According to transition-state theory on r²SCAN+rVV10, one HF molecule in GeS<sub>2</sub> glass (at one cell's bottleneck, centred 2.37 Å from the nearest atom of the undisturbed glass, closest contact H to S 2.02 Å) (remark: not checked against measurements; a learned potential made the glass; uncertain by an order of magnitude or more; a real film may be far more permeable) has a log10 P at 200 °C for that cell (dilute-gas permeability P in mol/(m·s·Pa)) of -14.0 and a log10 P at 400 °C for that cell (dilute-gas permeability P in mol/(m·s·Pa)) of -14.2.